{"formula": "BiMnO3", "sg": "R3c", "measured": "BiMnO3 (monoclinic perovskite, C2): ordered moment = 3.2 μB (for Mn, 20 K, neutron powder diffraction)", "xc": "r2SCAN", "average DOS within approximately ±0.4 eV of the Fermi level [states/eV per atom]": 0.124, "spin polarization near EF [%]": 100, "maximum site-projected spin moment [Bohr magnetons]": 3.779}
{"formula": "AuAg9In2", "sg": "P4/mmm", "case": "neutral Au-on-In antisite, 24-atom cell", "xc": "r2SCAN", "remark": "doubtful", "average DOS within approximately ±0.4 eV of the Fermi level [states/eV per atom]": 0.254}
{"formula": "orthorhombic platinum monosilicide", "sg": "Pnma", "case": "ε_biaxial = -2%, strain plane (001)", "xc": "PBEsol", "average DOS within approximately ±0.4 eV of the Fermi level [states/eV per atom]": 0.251}
{"formula": "TaW₃GeSi₇", "sg": "Cm", "case": "neutral silicon-site vacancy (V_{Si}) (site 6 of 7), supercell of 36 atoms", "xc": "PBE", "average DOS within approximately ±0.4 eV of the Fermi level [states/eV per atom]": 0.314}